Simulation summary

Q: What does HSE give for TaSi₃Ge₄ (R3m, #160)?
A: The volume is 22.2 Å³ per atom.

Q: What does GGA-PBEsol give for CsRb₂BiF₆ (R3, #146)?
A: The volume is 22.8 Å³ per atom.

Task: estimate the r²SCAN result for Lu₆In₃PN₂ (C2/m, #12).
Answer: energy of formation -1.16 eV per atom

Q: What does r²SCAN give for WPd₃ (I4/mmm, #139) (+1% uniaxial strain along [110])?
A: The volume is 14.8 Å³ per atom.

Q: What does r²SCAN give for Mg5SSe4 (R3m)?
A: The hole mass (harmonic mean over directions) is 0.708 m_e.

Q: What does vdW-DF-cx give for La₂LiCuZn₄ (Amm2, #38) (remark: doubtful: it includes the strain energy of another functional's geometry)?
A: The energy of formation is -0.21 eV per atom.

Task: estimate the PET-OMat-S (machine-learned potential) result for MgBi₂O₆ (P4₂/mnm, #136) (+1% biaxial strain in the (001) plane).
Answer: lowest optical phonon at the zone centre (negative if imaginary) 66.44 cm⁻¹

Task: estimate the GGA-PBEsol result for NiAgCu2 (P2/m).
Answer: resistivity at 300 K 3.4 μΩ cm